Simulation summary

- GaAs (gallium(III) arsenide), vacancy-B pair (V_Ga–B_Ga), charge 0, spin 3/2, about Cs symmetry, nucleus: As with 3 Ga at 2.46 Å, 3.89 Å from the atom with the most spin, mean of 2 alike: r²SCAN on HSE06 geometries (remark: the ground state is unsure) arsenic-75 quadrupolar coupling constant C_Q 32.5 MHz, net unpaired spin inside the atomic Voronoi polyhedron 0.315 electrons
- 4H-SiC in P63mc, As on Si's site next to Be on Si's site, 4H polytype, charge 0, spin 1/2, on the hexagonal site of Si and the quasi-cubic site of Si, about C1 symmetry, nucleus: As with 4 C at 1.89 to 1.94 Å, part of the defect, 4.51 Å from the atom with the most spin: HSE06 arsenic-75 quadrupolar coupling constant C_Q -44.1 MHz, asymmetry parameter η 0.45, net unpaired spin inside the atomic Voronoi polyhedron 0.002 electrons, N_p↑ − N_p↓ in the atom's PAW sphere 0.001 electrons, d-orbital spin population in the atom's PAW sphere 0.001 electrons
- GaN (gallium(III) nitride), F-As pair (F_N–As_N), charge +1, spin 1/2, about C1 symmetry, nucleus: As with 4 Ga at 2.27 to 2.31 Å, part of the defect, 2.28 Å from the atom with the most spin: PBEsol on HSE06 geometries (remark: this charge is never the stable one) arsenic-75 quadrupolar coupling constant C_Q 40.8 MHz, net unpaired spin inside the atomic Voronoi polyhedron 0.030 electrons
- GaP (gallium(III) phosphide), substitutional As on the Ga site, charge -1, spin 1/2, about C3v symmetry, nucleus: As with 3 P at 2.40 to 2.42 Å, part of the defect and with the most spin: PBEsol on HSE06 geometries (remark: a mean over unlike nuclei or directions) arsenic-75 quadrupolar coupling constant C_Q -168 MHz, net unpaired spin inside the atomic Voronoi polyhedron 0.263 electrons
- rutile germania in P4_2/mnm, vacancy-As pair (V_O–As_Ge), charge 0, spin 1/2, about Cs symmetry, nucleus: As with 5 O at 1.90 to 2.00 Å, part of the defect, 2.79 Å from the atom with the most spin: DD-PBE0 on HSE06 geometries (remark: this charge is never the stable one) arsenic-75 quadrupolar coupling constant C_Q -113 MHz, net unpaired spin inside the atomic Voronoi polyhedron 0.078 electrons
- quartz (silicon dioxide) in P3_221, Zr-As pair (Zr_Si–As_Si), charge 0, spin 1/2, about C1 symmetry, nucleus: As with 4 O at 1.72 to 1.86 Å, part of the defect and with the most spin: r²SCAN on HSE06 geometries (remark: this charge is never the stable one) arsenic-75 quadrupolar coupling constant C_Q -106 MHz, net unpaired spin inside the atomic Voronoi polyhedron 0.425 electrons